DFT results

formula  symmetry  method  computed VBM–CBM gap [eV]
Ta3NbC2  P2/m  DFT (r2SCAN)  0.0